According to harmonic transition-state theory on optB88-vdW//rev-vdW-DF2, the reaction AlCl3* + CoCl2* → AlCl4* + CoCl* on Al/Co-terminated CoAl(110) (remark: the same calculation in rev-vdW-DF2 missed its lab check on barriers; only an estimate, as no saddle converged) has a base-10 logarithm of the per-site forward rate constant in s⁻¹ at 200 °C and unit coverages of 0.6, a base-10 logarithm of the per-site forward rate constant in s⁻¹ at 300 °C and unit coverages of 2.7 and a base-10 logarithm of the per-site forward rate constant in s⁻¹ at 400 °C and unit coverages of 4.1.
According to r2SCAN+rVV10, MoCl5 adsorbed on a full inhibitor layer of acetone (bound by acetone → C3H5O* + ½ H2; 4.6 per nm²), less one molecule per cell, on clean Mo(110) (1.54 nm² surface unit cell) (remark: the inhibitors move aside, over an unknown barrier) has a shortest distance from the molecule's Cl to the surface's Mo of 2.44 Å, an interatomic distance of the closest molecule–surface molybdenum–molybdenum pair of 2.62 Å, a precursor Mo height relative to the top of the undisturbed layer (highest heavy atom) of -1.2 Å and a sum of the Bader net atomic charges over the adsorbed molecule of -1.80 e.
At the DFT (r2SCAN) level, substitutional hydrogen on an oxygen site, H_O, in amorphous indium gallium zinc oxide (In:Ga:Zn = 2:1:3) (Zn–H–In bridge in charge state +1, Zn–H 1.73 Å, H–In 2.41 Å, min. H···O separation 2.80 Å) (remark: a learned potential made the glass; this method's wavenumbers just missed their lab check) shows a highest-frequency H vibrational mode (harmonic) of 1070 cm^-1 and a QB(H) of -0.48 e.
At the hybrid DFT (HSE06) level, a F_O-F_O pair in α-quartz SiO2 [P3221] (charge +1, spin 1/2, about C1 symmetry, nucleus: O with 2 Si at 1.59 to 1.63 Å, 1.59 Å from the atom with the most spin, the lower in isotropic coupling's size of 2 such) (remark: this charge is never the stable one) shows a smallest-magnitude principal value of the ¹⁷O hyperfine tensor of -30.4 MHz, an oxygen-17 hyperfine interaction tensor eigenvalue with the middle absolute value of -31.0 MHz, a ¹⁷O HFC principal value Aii (greatest in magnitude) of -54.5 MHz and a core spin-polarisation contribution to A_iso(¹⁷O) of 5.62 MHz.
At the HSE06 on r2SCAN+rVV10 geometries level, a slab model of the monoclinic ZrO2 (-111) surface (P21/c, free-standing, 4 cation layers) (without adsorbed species) (remark: not checked against measurements) shows a surface energy (mean of both faces) of 1.04 J/m2, an excess energy over the monoclinic bulk crystal (space group P21/c) of 360.5 meV per cation and an abs. face-to-face vacuum-level offset of 0.00 eV.
According to ωB97M-V//r2SCAN+rVV10, the reaction Si2H6(g) + H* → Si2H5* + H2(g) (exchange with a surface group; the molecule's Si atom gives one of its own H atoms to the leaving group, and takes the surface's) at a surface Ge atom next to Si on (2×1) phase of H-covered Si(001) (surface cell area 2.36 nm²) (remark: not checked against measurements) has a ΔE‡ (from the adsorbed state) of 2.34 eV, a ΔETS with reactants at infinite separation as reference of 1.85 eV, an energy barrier of the reverse surface reaction, from adsorbed products of 2.37 eV and an overall energy barrier including desorption (largest rise from any state to a later one) of 2.34 eV.
According to r2SCAN-D4/SMD//B3LYP-D4, the aqueous cleavage of the Ga-O bond of Ga(OH)2(H2O)-OGa(OH)2(H2O) (a cluster model of Ga2O3) by HO2⁻ (keeping its O-O bond) (3 further explicit waters, etchant at 1 mol/L, a path on which the metal first binds the new group) (remark: this method missed its lab check; includes the metal's uptake of water; the metal may hold too few waters; forms with a further bridge, which can be much lower, were left out) has a relative Gibbs energy of the pre-reactive complex (25 °C, separated reactants as zero) of -58.1 kJ mol⁻¹, a Gibbs free energy of the first transition state (Ga-O bond formation) relative to the separated reactants at 25 °C of -18.3 kJ mol⁻¹, a Gibbs energy change at 25 °C from the separated reactants to the first intermediate (bond uncleaved, metal bearing a new group other than water) of -33.2 kJ mol⁻¹, a ΔG of TS2 vs. separated reactants (H transfer, 25 °C) of -36.6 kJ mol⁻¹, a Gibbs free energy change at 25 °C from the separated reactants to the second intermediate, with the bond intact and a new non-water ligand on the metal center of -37.5 kJ mol⁻¹ and a ΔG‡ of TS3 (step with 2 H transfers) with respect to the separated reactants at 25 °C of -39.7 kJ mol⁻¹.
According to ωB97M-V//ωB97X-D3(BJ), the gas-phase dissociative ionization e⁻ + Rh(cod) → Rh + cod⁺ + 2 e⁻ (cod: 1,5-cyclooctadiene) (remark: not checked against measurements; a ground state's spin is unsure; an atom's spin-orbit lowering may be too small) has a thermodynamic threshold energy at 0 K of 11.28 eV.
According to transition-state theory on ωB97M-V//r2SCAN+rVV10, dicarbonyl(cyclopentadienyl)(ethyl)ruthenium adsorbed on a full inhibitor layer of acetic acid (bound by AcOH + NH2* → C2H3O2* + NH3; 4.3 per nm²) on a-Si3N4 with an areal density of 4.3 per nm² for NH2 and 4.3 per nm² for NH (1.16 nm² surface unit cell) (remark: not checked against measurements; one patch of a glass that a learned potential made; the slab has a lower form; with estimated vibrations) has an activation energy for molecular desorption from the Arrhenius equation at 250 °C of 0.82 eV, a log10(k_des/s⁻¹) for molecular desorption at 150 °C of 8.1, a log10(k_des/s⁻¹) for molecular desorption at 250 °C of 10.0 and a log10(k_des/s⁻¹) for molecular desorption at 350 °C of 11.3.
According to r2SCAN+rVV10//rev-vdW-DF2, the reaction Ir(Me-amd)(CO)2* → Ir(CO)2* + Me-amd* on Si-terminated IrSi(011) (axes b < a < c) (Me-amd: N,N'-dimethylacetamidinate) (remark: this method puts whole depositions too far uphill) has a ΔEr (each adsorbed species calculated separately) of -0.98 eV.
At the ωB97X-D3(BJ) level, gas-phase ligand exchange between SiHCl3 and SiH2Cl2 to form SiCl4 and SiH3Cl shows a reacting Si-H bond length in reactant 1 of 1.47 Å, a Mayer bond order of the reacting Si-H bond in the first reactant of 0.94, a Si Hirshfeld charge (first reactant) of 0.35 e, an internuclear distance of the reacting Si–Cl bond in the second reactant of 2.04 Å, a Mayer bond order (MBO) of the reactive Si–Cl bond in the second reactant of 1.18 and a q(Si) (Hirshfeld, second reactant) of 0.35 e.
At the r2SCAN+rVV10 level, monoclinic (P21/c) ZrO2 with Ba on 6.25% of the cation sites and compensating vacancies on 3.12% of the O sites (clamped to the polar phase's (111) plane at 0% biaxial strain, in its own lowest orientation, one quasi-random Zr30Ba2O62 cell) (remark: not checked against measurements; the monoclinic phase is strongly distorted) shows a shortest pseudocubic lattice parameter of 4.956 Å, an intermediate pseudocubic lattice parameter of 5.133 Å and a max(apc, bpc, cpc) of 5.318 Å.